We ran r²SCAN on r²SCAN+rVV10 geometries on an m-Hf0.5Zr0.5O2 (110) slab in vacuum (P21/c, 8 cation layers) (Hf and Zr on alternate atomic planes, top and bottom surfaces each with 1 O exchanged for 1 NH per 38 Å² cell) (remark: not checked against measurements; sensitive to the arrangement of H) and found that its vacuum-level difference ΔE_vac between the two sides (absolute value) is 0.05 eV.

We ran HSE06 on r²SCAN+rVV10 geometries on a slab model of the tetragonal ZrO2 (100) surface (P42/nmc, free-standing, 8 cation layers) (reference cell for hkl: 3.6 × 3.6 × 5.2 Å, O → NH substitutions per face: 1 per 37 Å²) (remark: not checked against measurements; it may have no barrier to the lower form; sensitive to the arrangement of H; only metastable) and found that its vacuum-level difference ΔE_vac between the two sides (absolute value) is 0.00 eV.

We ran LDA on r²SCAN+rVV10 geometries on the 6-cation-layer rutile (P42/mnm) TiO2(101) slab in vacuum (double-sided adsorption, 7 H2O per side per (2×1) cell of 50 Å²) (remark: not checked against measurements; some molecules are loosely bound and turn easily; sensitive to the arrangement of H) and found that its vacuum-level difference ΔE_vac between the two sides (absolute value) is 0.11 eV.

When an unsupported MgO(100) film (NaCl structure, Fm-3m, 8 cation layers) (double-sided adsorption, 2 NH3 per side per (2×2) cell of 35 Å²) is calculated with r²SCAN on r²SCAN+rVV10 geometries (remark: not checked against measurements; sensitive to the arrangement of H), the vacuum-level difference ΔE_vac between the two sides (absolute value) is 0.00 eV.

When an antipolar o-HfO2 (100) film (Pbca, freestanding, 6 cation layers thick) (hkl in the 10.0 × 5.2 × 5.0 Å cell setting, 1 H2O/26 Å² adsorbed on each face) is calculated with HSE06 on r²SCAN+rVV10 geometries (remark: not checked against measurements; sensitive to the arrangement of H), the vacuum-level difference ΔE_vac between the two sides (absolute value) is 0.00 eV and the Δ(E_vac − E_VBM) relative to the bare film (bulk VBM, mean of the two faces) is -0.86 eV.

We ran PBEsol on r²SCAN+rVV10 geometries on a substrate-free (-201) film of beta-Ga2O3 (C2/m) made up of 6 cationic layers (indexed with a = 12.2 Å, b = 3.0 Å, c = 5.8 Å, (2×1) slab, each surface with 2 adsorbed NH3 per 45 Å²) (remark: not checked against measurements; sensitive to the arrangement of H) and found that its vacuum-level difference ΔE_vac between the two sides (absolute value) is 0.01 eV.

When free-standing wz-GaN(11-20) (bulk space group P6_3mc, thickness of 10 cation layers) (with 1 adsorbed NH3 per face in a 29 Å² surface unit cell) is calculated with LDA on r²SCAN+rVV10 geometries (remark: not checked against measurements; sensitive to the arrangement of H), the vacuum-level difference ΔE_vac between the two sides (absolute value) is 0.00 eV.

We ran LDA on r²SCAN+rVV10 geometries on a substrate-free alpha-Al2O3 film (R-3c corundum) with (10-10) orientation and 12 layers of cations (reference cell for hkl: 4.8 × 4.8 × 13.0 Å, O → NH substitutions per face: 3 per 62 Å²) (remark: not checked against measurements; sensitive to the arrangement of H) and found that its vacuum-level difference ΔE_vac between the two sides (absolute value) is 0.00 eV.

When the 6-cation-layer rutile (P42/mnm) GeO2(101) slab in vacuum (double-sided adsorption, 1 H2O per side per (2×1) cell of 46 Å²) is calculated with PBEsol on r²SCAN+rVV10 geometries (remark: not checked against measurements; sensitive to the arrangement of H), the vacuum-level difference ΔE_vac between the two sides (absolute value) is 0.00 eV.

When a free-standing (110) film of 10 cation layers cut from zinc blende (F-43m) AlN (indexed on a 4.4 × 4.4 × 4.4 Å cell, 2×2 cell, with 3 H2O taken up on each face per 54 Å² cell) is calculated with LDA on r²SCAN+rVV10 geometries (remark: not checked against measurements; sensitive to the arrangement of H), the vacuum-level difference ΔE_vac between the two sides (absolute value) is 0.00 eV.